Si-I, complex formed by a Pt substitutional and a Bi substitutional (Pt_{Si}–Bi_{Si}), net spin moment: 0 μB for charge +1, 1 μB for charge 0 / hybrid DFT (HSE06) (remark: the spin is unsure; such energies were too low in their lab check) / vertical emission energy for radiative electron capture at charge state +1 0.43 eV / vertical excitation energy from the defect level to the CBM, initial charge state 0 0.84 eV / vertical PL energy, valence band hole captured by the defect at q = 0 0.30 eV / optical ionization energy (vertical) for hole detrapping from charge +1 0.71 eV
zinc-blende ZnSe, Al substitutional on Zn (Al_{Zn}), defect charge of +1 / DFT (r2SCAN) / isotropic on-site force constant of Al 10.4 eV/Å²
aqueous cleavage of the Si-O bond of Si(OH)3-OAl(OH)3⁻ (a cluster model of a silicate of Al) by HF with H3O⁺, 3 additional explicit water molecules, 1 M preassociated etchant, alternative associative pathway, not the lowest path found / ωB97M-V/SMD//B3LYP-D4 (remark: this method missed its lab check; the metal has fewer neighbors than in many solids, so may react far more easily than its film; the metal may hold too few waters; forms with a further bridge, which can be much lower, were left out) / largest free energy barrier at 25 °C measured from the reactants or any preceding minimum 56.8 kJ/mol
HfHF* → HfH* + F* on Hf/N-terminated HfN(100) / r2SCAN+rVV10//rev-vdW-DF2 (remark: the same calculation in rev-vdW-DF2 missed its lab check) / reaction barrier measured from the adsorbed reactant 1.58 eV